Relaxed structures from a DFT study of the reaction Cu(acac)2 → Cu(acac)* + acac* (dissociative adsorption) on bare Al(111)

They can include metastable forms and reference structures, such as a clean host or a free molecule. Learned potentials proposed many of the starting structures, and made any amorphous part.

A slab (Al64C10CuH14O4), relaxed in r2SCAN+rVV10 with the first 32 atoms held:
93
Lattice="11.281 0 0 -5.6405 9.7696 0 0 0 27.5" pbc="T T F"
Al 0 1.628 6
Al 2.82 1.628 6
Al 5.641 1.628 6
Al 8.461 1.628 6
Al -1.41 4.071 6
Al 1.41 4.071 6
Al 4.23 4.071 6
Al 7.051 4.071 6
Al -2.82 6.513 6
Al 0 6.513 6
Al 2.82 6.513 6
Al 5.641 6.513 6
Al -4.23 8.956 6
Al -1.41 8.956 6
Al 1.41 8.956 6
Al 4.23 8.956 6
Al 1.41 0.814 8.303
Al 4.23 0.814 8.303
Al 7.051 0.814 8.303
Al 9.871 0.814 8.303
Al 0 3.257 8.303
Al 2.82 3.257 8.303
Al 5.64 3.257 8.303
Al 8.461 3.257 8.303
Al -1.41 5.699 8.303
Al 1.41 5.699 8.303
Al 4.23 5.699 8.303
Al 7.051 5.699 8.303
Al -2.82 8.141 8.303
Al 0 8.141 8.303
Al 2.82 8.141 8.303
Al 5.641 8.141 8.303
Al 5.638 0.022 10.589
Al 7.037 2.426 10.576
Al 9.862 2.441 10.557
Al 1.398 2.47 10.607
Al 4.281 2.469 10.588
Al 2.822 4.846 10.627
Al -2.826 4.896 10.573
Al 0.016 4.87 10.588
Al 5.617 4.889 10.591
Al -4.227 7.34 10.588
Al -1.421 7.32 10.573
Al 1.402 7.317 10.561
Al 4.232 7.33 10.567
Al -5.63 9.762 10.618
Al -2.837 9.763 10.586
Al 2.824 9.758 10.563
Al 8.444 1.606 12.842
Al 2.902 1.665 12.754
Al 7.067 4.077 12.826
Al -0.021 6.503 12.844
Al 2.804 6.507 12.837
Al 1.409 8.93 12.844
Al -0.09 1.614 12.869
Al -1.438 4.071 12.851
Al -2.834 6.528 12.901
Al 5.646 6.555 12.852
Al -1.422 8.934 12.854
Al 4.205 8.937 12.898
Al -4.247 8.967 13.001
Al 5.668 1.601 13.145
Al 1.359 4.058 13.217
Al 4.265 4.115 13.163
Cu 1.502 1.081 14.611
O 5.574 1.578 14.972
O 1.368 3.712 15.031
O 4.318 4.121 15.001
H 1.802 6.261 15.741
C 5.041 4.274 16.045
H 0.118 5.855 15.992
H 5.22 6.38 16.003
H 7.817 0.79 16.135
C 6.094 2.009 16.057
C 1.45 4.213 16.213
O 2.048 1.246 16.429
C 1.129 5.665 16.368
C 5.89 3.294 16.568
C 4.933 5.602 16.722
C 6.967 1.035 16.781
H 6.416 0.104 16.934
H 3.891 5.792 16.988
C 1.828 3.461 17.316
C 2.169 2.088 17.356
H 1.202 5.996 17.403
H 6.411 3.541 17.483
H 5.559 5.678 17.608
H 7.333 1.416 17.733
H 1.909 3.997 18.253
H 3.856 1.553 18.521
C 2.767 1.56 18.635
H 2.446 0.532 18.796
H 2.522 2.176 19.499

A slab (Al64C10CuH14O4), relaxed in r2SCAN+rVV10 with the first 32 atoms held:
93
Lattice="11.281 0 0 -5.6405 9.7696 0 0 0 27.5" pbc="T T F"
Al 0 1.628 6
Al 2.82 1.628 6
Al 5.641 1.628 6
Al 8.461 1.628 6
Al -1.41 4.071 6
Al 1.41 4.071 6
Al 4.23 4.071 6
Al 7.051 4.071 6
Al -2.82 6.513 6
Al 0 6.513 6
Al 2.82 6.513 6
Al 5.641 6.513 6
Al -4.23 8.956 6
Al -1.41 8.956 6
Al 1.41 8.956 6
Al 4.23 8.956 6
Al 1.41 0.814 8.303
Al 4.23 0.814 8.303
Al 7.051 0.814 8.303
Al 9.871 0.814 8.303
Al 0 3.257 8.303
Al 2.82 3.257 8.303
Al 5.64 3.257 8.303
Al 8.461 3.257 8.303
Al -1.41 5.699 8.303
Al 1.41 5.699 8.303
Al 4.23 5.699 8.303
Al 7.051 5.699 8.303
Al -2.82 8.141 8.303
Al 0 8.141 8.303
Al 2.82 8.141 8.303
Al 5.641 8.141 8.303
Al 2.818 0.027 10.586
Al 1.435 2.427 10.613
Al 4.21 2.432 10.593
Al 7.048 2.445 10.574
Al -1.412 2.476 10.613
Al -2.799 4.87 10.589
Al -0.031 4.867 10.616
Al 2.832 4.895 10.56
Al 5.646 4.89 10.58
Al -1.411 7.329 10.562
Al 1.418 7.324 10.577
Al 4.233 7.325 10.587
Al 7.045 7.322 10.572
Al 0.01 9.768 10.567
Al 2.825 9.767 10.58
Al 5.633 9.756 10.557
Al -0.045 1.576 12.831
Al 1.445 4.13 12.831
Al -2.823 6.531 12.83
Al -1.411 8.967 12.839
Al 5.636 1.629 12.858
Al 8.436 1.633 12.876
Al 4.241 4.082 12.867
Al 7.043 4.074 12.858
Al -0.006 6.548 12.862
Al 2.825 6.538 12.894
Al 5.63 6.522 12.9
Al -4.235 8.945 12.853
Al 4.21 8.943 12.894
Al 1.411 8.96 12.895
Al 2.81 1.647 13.281
Al -1.425 4.092 13.343
Cu 0.606 2.905 14.711
O 2.715 1.641 15.11
O -1.467 4.173 15.175
H -3.389 5.989 15.681
H -0.931 9.681 15.673
O -0.106 1.519 15.936
O 1.394 4.264 15.927
C 2.828 0.812 16.105
C -1.516 5.072 16.114
C 4.226 0.452 16.495
C 0.963 5.27 16.533
C -2.891 5.495 16.524
H 4.573 8.796 16.498
C 0.37 0.57 16.6
H 4.801 1.369 16.643
C -0.406 5.633 16.705
C 1.752 0.268 16.774
H 7.798 4.606 16.755
H 2.973 5.943 16.785
H 1.743 7.209 17.064
C 1.988 6.154 17.198
C 5.008 9.439 17.272
H -2.882 6.169 17.378
H -0.593 6.435 17.409
H -1.381 9.611 17.395
H -3.655 9.299 17.53
H 9.837 0.267 17.687
H 5.448 8.805 18.039
H 2.006 5.952 18.273

A slab (Al64C10CuH14O4), relaxed in r2SCAN+rVV10 with the first 32 atoms held:
93
Lattice="11.281 0 0 -5.6405 9.7696 0 0 0 27.5" pbc="T T F"
Al 0 1.628 6
Al 2.82 1.628 6
Al 5.641 1.628 6
Al 8.461 1.628 6
Al -1.41 4.071 6
Al 1.41 4.071 6
Al 4.23 4.071 6
Al 7.051 4.071 6
Al -2.82 6.513 6
Al 0 6.513 6
Al 2.82 6.513 6
Al 5.641 6.513 6
Al -4.23 8.956 6
Al -1.41 8.956 6
Al 1.41 8.956 6
Al 4.23 8.956 6
Al 1.41 0.814 8.303
Al 4.23 0.814 8.303
Al 7.051 0.814 8.303
Al 9.871 0.814 8.303
Al 0 3.257 8.303
Al 2.82 3.257 8.303
Al 5.64 3.257 8.303
Al 8.461 3.257 8.303
Al -1.41 5.699 8.303
Al 1.41 5.699 8.303
Al 4.23 5.699 8.303
Al 7.051 5.699 8.303
Al -2.82 8.141 8.303
Al 0 8.141 8.303
Al 2.82 8.141 8.303
Al 5.641 8.141 8.303
Al -2.821 9.742 10.548
Al 0.006 0.023 10.592
Al 8.464 -0.001 10.567
Al -1.392 2.434 10.58
Al 1.371 2.45 10.648
Al 7.053 2.45 10.566
Al 4.237 2.471 10.602
Al 0.017 4.885 10.58
Al 5.61 4.874 10.597
Al 8.451 4.895 10.575
Al -1.423 7.328 10.563
Al 1.415 7.331 10.554
Al 4.239 7.326 10.565
Al 7.048 7.317 10.576
Al 0 9.768 10.57
Al 2.822 4.839 10.672
Al 2.889 1.528 12.775
Al 8.48 1.63 12.834
Al -1.431 4.08 12.84
Al -0.026 6.588 12.809
Al 2.84 6.589 12.826
Al 5.684 1.629 12.873
Al 7.052 4.071 12.87
Al -2.822 6.517 12.895
Al 5.648 6.528 12.858
Al -4.228 8.933 12.858
Al -1.385 8.939 12.881
Al 1.42 8.98 12.883
Al 4.247 8.982 12.874
Al 1.334 4.229 13.144
Al 4.229 4.061 13.244
Al 0.013 1.642 13.281
Cu 2.382 2.602 14.731
O 0.265 1.688 15.125
O 4.18 4.228 15.087
O 1.33 4.453 15.083
H 9.097 2.61 15.763
H -0.016 6.634 15.823
H 9.139 0.864 15.911
C 1.582 5.274 16.05
C 4.066 4.967 16.13
H 6.056 5.69 16.203
C -0.279 1.823 16.291
C 9.511 1.79 16.362
O 2.702 2.063 16.586
C 2.855 5.514 16.568
C 0.39 5.976 16.604
H -0.392 5.248 16.832
C 5.333 5.219 16.878
H 5.763 4.258 17.177
H 9.147 1.87 17.384
C 0.473 1.984 17.444
H 2.906 6.167 17.429
C 1.887 2.062 17.543
H 0.621 6.573 17.485
H 5.187 5.847 17.754
H -0.081 2.049 18.37
C 2.494 2.177 18.918
H 3.282 1.429 19.021
H 2.971 3.157 19.005
H 1.768 2.06 19.719

A slab (Al64C10CuH14O4, net moment 1 μB), relaxed in r2SCAN+rVV10 with the first 32 atoms held:
93
Lattice="11.281 0 0 -5.6405 9.7696 0 0 0 27.5" pbc="T T F"
Al 0 1.628 6
Al 2.82 1.628 6
Al 5.64 1.628 6
Al 8.461 1.628 6
Al -1.41 4.071 6
Al 1.41 4.071 6
Al 4.23 4.071 6
Al 7.051 4.071 6
Al -2.82 6.513 6
Al 0 6.513 6
Al 2.82 6.513 6
Al 5.64 6.513 6
Al -4.23 8.956 6
Al -1.41 8.956 6
Al 1.41 8.956 6
Al 4.23 8.956 6
Al 1.41 0.814 8.303
Al 4.23 0.814 8.303
Al 7.051 0.814 8.303
Al 9.871 0.814 8.303
Al 0 3.257 8.303
Al 2.82 3.257 8.303
Al 5.64 3.257 8.303
Al 8.461 3.257 8.303
Al -1.41 5.699 8.303
Al 1.41 5.699 8.303
Al 4.23 5.699 8.303
Al 7.051 5.699 8.303
Al -2.82 8.141 8.303
Al 0 8.141 8.303
Al 2.82 8.141 8.303
Al 5.64 8.141 8.303
Al 5.639 0 10.579
Al 8.459 0.002 10.585
Al 11.279 0 10.577
Al 1.408 2.443 10.583
Al 4.229 2.446 10.578
Al 7.053 2.445 10.587
Al 9.867 2.442 10.586
Al -0.001 4.885 10.587
Al 2.82 4.882 10.586
Al 5.64 4.885 10.592
Al 8.46 4.883 10.584
Al -1.41 7.328 10.582
Al 1.409 7.325 10.577
Al 4.231 7.324 10.582
Al 7.048 7.325 10.583
Al -2.819 9.769 10.579
Al -0.003 1.63 12.897
Al 2.82 1.621 12.892
Al 5.639 1.627 12.879
Al 8.459 1.627 12.917
Al -1.409 4.069 12.905
Al 1.41 4.067 12.912
Al 4.232 4.07 12.911
Al 7.051 4.07 12.906
Al -2.82 6.514 12.884
Al 0.002 6.518 12.906
Al 2.823 6.51 12.886
Al 5.641 6.514 12.915
Al -4.231 8.953 12.878
Al -1.407 8.954 12.896
Al 1.408 8.956 12.886
Al 4.229 8.954 12.881
H 5.302 9.654 15.882
H 5.638 2.583 15.981
H -2.763 5.248 15.973
H 3.248 7.942 15.961
Cu 1.439 3.922 16.204
H 5.38 0.845 16.301
O 0.696 2.161 16.278
O 3.247 3.291 16.311
O -0.369 4.55 16.307
O 2.182 5.681 16.317
H -2.505 6.992 16.257
C 2.745 0.975 16.43
C 1.349 1.076 16.403
C 3.609 2.078 16.415
C -0.733 5.764 16.396
C 1.528 6.766 16.413
C 0.13 6.868 16.402
H -4.566 8.696 16.404
H 1.808 8.914 16.37
H -0.308 7.855 16.48
H -2.46 9.759 16.524
C 5.086 1.857 16.58
C -2.211 5.986 16.556
C 2.361 8.003 16.594
C -5.132 9.612 16.569
H 5.353 2.023 17.628
H -2.475 5.841 17.608
H 2.702 8.044 17.633
H -5.537 9.6 17.585

A slab (Al64C10CuH14O4), relaxed in r2SCAN+rVV10 with the first 32 atoms held:
93
Lattice="11.281 0 0 -5.6405 9.7696 0 0 0 27.5" pbc="T T F"
Al 0 1.628 6
Al 2.82 1.628 6
Al 5.641 1.628 6
Al 8.461 1.628 6
Al -1.41 4.071 6
Al 1.41 4.071 6
Al 4.23 4.071 6
Al 7.051 4.071 6
Al -2.82 6.513 6
Al 0 6.513 6
Al 2.82 6.513 6
Al 5.641 6.513 6
Al -4.23 8.956 6
Al -1.41 8.956 6
Al 1.41 8.956 6
Al 4.23 8.956 6
Al 1.41 0.814 8.303
Al 4.23 0.814 8.303
Al 7.051 0.814 8.303
Al 9.871 0.814 8.303
Al 0 3.257 8.303
Al 2.82 3.257 8.303
Al 5.64 3.257 8.303
Al 8.461 3.257 8.303
Al -1.41 5.699 8.303
Al 1.41 5.699 8.303
Al 4.23 5.699 8.303
Al 7.051 5.699 8.303
Al -2.82 8.141 8.303
Al 0 8.141 8.303
Al 2.82 8.141 8.303
Al 5.641 8.141 8.303
Al -2.802 4.894 10.545
Al 2.82 0.025 10.595
Al 5.647 0.01 10.591
Al 4.225 2.415 10.62
Al 7.04 2.437 10.594
Al 9.871 2.437 10.563
Al 1.44 2.454 10.637
Al 0.022 4.868 10.588
Al 2.788 4.877 10.563
Al 5.639 4.913 10.61
Al -1.415 7.337 10.573
Al 1.403 7.345 10.569
Al 4.25 7.313 10.58
Al 7.035 7.307 10.582
Al 2.81 9.767 10.577
Al 5.637 9.765 10.555
Al -0.036 1.604 12.836
Al -1.393 4.062 12.847
Al 4.148 4.059 12.799
Al 7.152 4.088 12.796
Al -0.008 6.543 12.849
Al 2.8 6.535 12.815
Al -4.265 8.915 12.826
Al 8.465 1.61 12.883
Al -2.809 6.526 12.855
Al 4.216 8.934 12.852
Al -1.399 8.962 12.866
Al 1.406 8.971 12.91
Al 5.654 1.637 12.969
Al 2.779 1.577 13.184
Al 1.362 4.085 13.164
Al 5.621 6.487 13.244
Cu 5.67 3.538 14.604
O 2.682 1.517 15.015
O 1.445 4.069 14.99
O 5.639 6.109 15.061
H -4.877 8.593 15.804
H 2.498 6.333 15.906
C 2.179 4.253 16.022
H 4.673 8.402 15.972
C 3.195 1.971 16.097
C 5.785 6.604 16.241
H 4.925 0.772 16.253
O 6.19 3.598 16.448
C 5.632 8.083 16.393
C 3.008 3.273 16.573
C 2.109 5.612 16.638
H 1.066 5.887 16.812
C 4.043 1.005 16.86
H 3.495 0.069 16.992
C 6.087 5.819 17.347
C 6.313 4.424 17.392
H 5.703 8.401 17.431
H 3.534 3.537 17.479
H 2.684 5.69 17.558
H 4.367 1.395 17.822
H 6.208 6.349 18.282
H 7.681 3.289 18.558
C 6.743 3.826 18.708
H 6.004 3.085 19.024
H 6.869 4.567 19.494

A slab (Al64C10CuH14O4), relaxed in r2SCAN+rVV10 with the first 32 atoms held:
93
Lattice="11.281 0 0 -5.6405 9.7696 0 0 0 27.5" pbc="T T F"
Al 0 1.628 6
Al 2.82 1.628 6
Al 5.641 1.628 6
Al 8.461 1.628 6
Al -1.41 4.071 6
Al 1.41 4.071 6
Al 4.23 4.071 6
Al 7.051 4.071 6
Al -2.82 6.513 6
Al 0 6.513 6
Al 2.82 6.513 6
Al 5.641 6.513 6
Al -4.23 8.956 6
Al -1.41 8.956 6
Al 1.41 8.956 6
Al 4.23 8.956 6
Al 1.41 0.814 8.303
Al 4.23 0.814 8.303
Al 7.051 0.814 8.303
Al 9.871 0.814 8.303
Al 0 3.257 8.303
Al 2.82 3.257 8.303
Al 5.64 3.257 8.303
Al 8.461 3.257 8.303
Al -1.41 5.699 8.303
Al 1.41 5.699 8.303
Al 4.23 5.699 8.303
Al 7.051 5.699 8.303
Al -2.82 8.141 8.303
Al 0 8.141 8.303
Al 2.82 8.141 8.303
Al 5.641 8.141 8.303
Al -2.803 4.894 10.545
Al 2.82 0.025 10.595
Al 5.646 0.009 10.591
Al 4.226 2.416 10.623
Al 7.039 2.436 10.594
Al 9.871 2.437 10.561
Al 1.441 2.455 10.637
Al 0.022 4.869 10.586
Al 2.789 4.877 10.565
Al 5.638 4.913 10.613
Al -1.415 7.338 10.573
Al 1.403 7.345 10.569
Al 4.25 7.312 10.58
Al 7.035 7.308 10.582
Al 2.809 9.767 10.575
Al 5.637 9.765 10.554
Al -0.038 1.605 12.832
Al -1.393 4.062 12.843
Al 4.153 4.06 12.806
Al 7.152 4.087 12.797
Al -0.007 6.542 12.848
Al 2.801 6.534 12.819
Al -4.263 8.917 12.829
Al 4.217 8.936 12.847
Al 8.463 1.61 12.882
Al -2.809 6.525 12.855
Al -1.399 8.959 12.867
Al 1.407 8.968 12.909
Al 5.652 1.632 12.973
Al 2.781 1.579 13.177
Al 1.363 4.084 13.16
Al 5.625 6.491 13.238
Cu 5.68 3.526 14.607
O 2.672 1.52 15.005
O 1.424 4.06 14.985
O 5.645 6.119 15.053
H 6.208 8.627 15.824
H 2.394 6.324 15.947
H 4.485 8.349 15.941
C 2.13 4.235 16.037
C 3.159 1.96 16.103
C 5.674 6.609 16.241
H 4.915 0.807 16.286
C 5.447 8.079 16.39
O 6.159 3.617 16.459
C 2.951 3.252 16.595
C 2.028 5.584 16.671
H 3.478 0.032 16.935
C 4.001 0.988 16.864
H 0.979 5.828 16.851
C 6.185 4.438 17.415
C 5.917 5.825 17.364
H 5.468 8.397 17.43
H 3.452 3.507 17.519
H 2.603 5.665 17.591
H 4.272 1.347 17.854
H 5.945 6.35 18.309
H 7.544 3.409 18.684
C 6.545 3.844 18.754
H 5.861 3.024 18.981
H 6.525 4.571 19.563

A slab (Al64C10CuH14O4), relaxed in r2SCAN+rVV10 with the first 32 atoms held:
93
Lattice="11.281 0 0 -5.6405 9.7696 0 0 0 27.5" pbc="T T F"
Al 0 1.628 6
Al 2.82 1.628 6
Al 5.641 1.628 6
Al 8.461 1.628 6
Al -1.41 4.071 6
Al 1.41 4.071 6
Al 4.23 4.071 6
Al 7.051 4.071 6
Al -2.82 6.513 6
Al 0 6.513 6
Al 2.82 6.513 6
Al 5.641 6.513 6
Al -4.23 8.956 6
Al -1.41 8.956 6
Al 1.41 8.956 6
Al 4.23 8.956 6
Al 1.41 0.814 8.303
Al 4.23 0.814 8.303
Al 7.051 0.814 8.303
Al 9.871 0.814 8.303
Al 0 3.257 8.303
Al 2.82 3.257 8.303
Al 5.64 3.257 8.303
Al 8.461 3.257 8.303
Al -1.41 5.699 8.303
Al 1.41 5.699 8.303
Al 4.23 5.699 8.303
Al 7.051 5.699 8.303
Al -2.82 8.141 8.303
Al 0 8.141 8.303
Al 2.82 8.141 8.303
Al 5.641 8.141 8.303
Al 2.804 0.031 10.628
Al 8.457 0.032 10.599
Al 4.218 2.429 10.579
Al 7.073 2.434 10.583
Al 9.84 2.434 10.579
Al 1.457 2.467 10.619
Al -2.826 4.897 10.578
Al 0.019 4.87 10.586
Al 2.803 4.876 10.579
Al 5.64 4.879 10.575
Al -1.433 7.328 10.576
Al 1.409 7.332 10.561
Al 4.235 7.313 10.568
Al 7.045 7.329 10.601
Al -5.631 9.761 10.572
Al -0.005 9.764 10.569
Al 5.661 1.606 12.837
Al 0.008 1.68 12.765
Al -1.439 4.087 12.84
Al 4.237 4.061 12.831
Al -0.02 6.53 12.838
Al 2.803 6.501 12.85
Al 4.179 8.883 12.825
Al 7.059 4.06 12.865
Al -2.838 6.511 12.91
Al 5.635 6.471 12.897
Al -4.251 8.925 12.948
Al -1.416 8.94 12.872
Al 1.392 8.947 12.867
Al 1.406 4.101 13.124
Al 2.858 1.618 13.212
Al 8.455 1.622 13.264
Cu 11.095 0.124 14.579
O 1.378 4.026 14.927
O 2.845 1.603 15.026
O 8.793 1.483 15.071
H 6.27 1.718 15.864
H 7.022 3.295 15.945
C 1.47 3.946 16.193
C 8.357 1.671 16.264
C 2.705 1.779 16.279
C 7.012 2.306 16.415
O 11.079 0.322 16.474
H 1.245 6.008 16.633
H -0.245 5.086 16.688
H 4.197 0.356 16.814
C 2.108 2.9 16.864
C 0.815 5.055 16.955
H -3.104 9.571 16.98
C 3.2 0.658 17.138
C 10.364 0.699 17.442
C 9.093 1.315 17.389
H 6.71 2.399 17.456
H 2.095 2.936 17.944
H 0.92 4.948 18.032
H 3.209 0.911 18.197
H 8.634 1.535 18.343
C 10.967 0.46 18.804
H 0.559 1.109 18.913
H 5.683 9.201 18.864
H 10.274 0.66 19.619

A slab (Al64C10CuH14O4), relaxed in r2SCAN+rVV10 with the first 32 atoms held:
93
Lattice="11.281 0 0 -5.6405 9.7696 0 0 0 27.5" pbc="T T F"
Al 0 1.628 6
Al 2.82 1.628 6
Al 5.64 1.628 6
Al 8.461 1.628 6
Al -1.41 4.071 6
Al 1.41 4.071 6
Al 4.23 4.071 6
Al 7.051 4.071 6
Al -2.82 6.513 6
Al 0 6.513 6
Al 2.82 6.513 6
Al 5.64 6.513 6
Al -4.23 8.956 6
Al -1.41 8.956 6
Al 1.41 8.956 6
Al 4.23 8.956 6
Al 1.41 0.814 8.303
Al 4.23 0.814 8.303
Al 7.051 0.814 8.303
Al 9.871 0.814 8.303
Al 0 3.257 8.303
Al 2.82 3.257 8.303
Al 5.64 3.257 8.303
Al 8.461 3.257 8.303
Al -1.41 5.699 8.303
Al 1.41 5.699 8.303
Al 4.23 5.699 8.303
Al 7.051 5.699 8.303
Al -2.82 8.141 8.303
Al 0 8.141 8.303
Al 2.82 8.141 8.303
Al 5.64 8.141 8.303
Al 1.39 2.475 10.544
Al 5.64 0.006 10.607
Al 8.461 0.007 10.57
Al 7.05 2.435 10.578
Al 9.854 2.441 10.569
Al 4.25 2.461 10.602
Al 0.023 4.881 10.59
Al 2.822 4.851 10.643
Al 5.621 4.874 10.599
Al 8.454 4.89 10.576
Al -4.221 7.348 10.592
Al -1.408 7.319 10.563
Al 1.42 7.33 10.564
Al 4.237 7.324 10.563
Al -2.842 9.749 10.615
Al -5.614 9.757 10.582
Al -0.038 1.647 12.827
Al 2.752 1.708 12.752
Al 0.015 6.524 12.843
Al 2.837 6.549 12.843
Al 4.254 8.972 12.843
Al 5.666 1.608 12.937
Al 8.455 1.621 12.899
Al -1.44 4.072 12.851
Al 7.057 4.059 12.858
Al -2.819 6.512 12.879
Al 5.662 6.545 12.857
Al -1.367 8.892 12.863
Al 1.445 8.956 12.889
Al 1.363 4.107 13.153
Al 4.25 4.088 13.163
Al -4.214 8.977 13.264
Cu 4.011 0.788 14.585
O 4.245 4.038 14.981
O 1.431 4.098 14.971
O -3.913 9.247 15.073
H 4.742 9.128 15.801
H 5.544 7.581 15.967
C 1.596 4.656 16.107
C 4.077 4.428 16.181
H -0.068 5.952 16.151
C -4.465 9.272 16.235
C 5.495 8.589 16.388
O 3.784 1.076 16.453
H 6.085 5.048 16.497
C 2.841 4.795 16.726
H -0.391 4.356 16.795
C 0.354 5.154 16.772
C 5.317 4.466 17.016
H 5.7 3.445 17.1
C 1.752 0.141 17.327
C 2.96 0.872 17.387
H 5.17 8.546 17.426
H 2.848 5.195 17.731
H 0.532 5.534 17.776
H 5.146 4.874 18.011
H 1.194 0.082 18.252
H 3.247 2.592 18.595
C 3.327 1.507 18.704
H 4.37 1.281 18.933
H 2.69 1.185 19.525
